Simulation summary

ordered Zr<sub>0.5</sub>Ti<sub>0.5</sub>O<sub>2</sub> (space group Pmn2<sub>1</sub>), (1 0 0) surface, 3.9 Å thin film | rigid-ion Morse (force field) | E<sub>surf</sub> 0.8 J/m^2
Br1 K1 O3 (space group R3m), (11-20) surface, 9.1 Å thin film | PBEsol (remark: doubtful: it includes the strain energy of another functional's geometry) | E<sub>surf</sub> 0.2 J/m^2
PtSn<sub>4</sub> intermetallic (space group Ccce), (0 0 1) surface, 9.8 Å thin film | MACE-MPA-0 (machine-learned potential) | E<sub>surf</sub> 0.5 J/m^2
PdAu intermetallic (space group R-3m), (11-20) surface, 5.6 Å thin film | r²SCAN (remark: doubtful: it includes the strain energy of another functional's geometry) | E<sub>surf</sub> 1.5 J/m^2